Simulation summary

Compound	Symmetry	System	Theory	Remark	Result
intermetallic CsRb₃Mg₂Pb₂	Pm	300 K	r2SCAN meta-GGA	-	lattice thermal conductivity 0.48 W/(m K); isotopically pure lattice thermal conductivity 0.50 W/(m K); lattice thermal conductivity in 100 nm grains 0.42 W/(m K); lattice thermal diffusivity 0.54 mm²/s; isochoric heat capacity 0.89 MJ/(m³ K); heat capacity weighted anharmonic linewidth percent of frequency 3.8
Y₂Se₂S	Cmcm	-	r2SCAN meta-GGA	-	nearest neighbours (Y–S) 2.69 Å; nearest neighbours (Y–Se) 2.84 Å
bismuth oxide Bi₃O₅	P-1	-	r2SCAN + SOC	The undoped crystal's own electrons and holes change the coefficient by 10 μV/K or more up to 10¹⁸ per cm³ at 900 K, and the second set's often at heavier doping and lower temperature too. Those values hang on the gap, and on giving electrons and holes the same relaxation time. r2SCAN usually makes a gap too narrow. HSE06 gives these bands a gap of 2.10 eV	undoped Seebeck coefficient (best conducting, 900 K) -519 μV/K; undoped Seebeck coefficient (second, 900 K) 65 μV/K; undoped Seebeck coefficient (third, 900 K) 71 μV/K
Cr(N2H5)2(SO4)2	P-1	-	r2SCAN+rVV10	-	rms displacement along one axis at 0 K (Cr) 0.048 Å; rms displacement along one axis at 0 K (N) 0.064 Å; rms displacement along one axis at 0 K (H) 0.133 Å; rms displacement along one axis at 0 K (S) 0.046 Å; rms displacement along one axis at 0 K (O) 0.066 Å